Q: What does optB86b-vdW on r²SCAN geometries give for iron impurity atoms dissolved in molybdenum mononitride (MoN) (Pnma, No. 62) (chemical potentials bounded by the elemental phases or spontaneous vacancy formation, competing compounds not considered) (remark: the same calculation in r2SCAN missed its lab check; the perfect host can distort, which makes this less sure; this route is in doubt)?
A: The equilibrium activation energy of diffusion by Mo vacancies, from its most stable site (Mo-rich) is 3.42 eV and the equilibrium activation energy of diffusion by Mo vacancies, from its most stable site (N-rich) is 2.34 eV.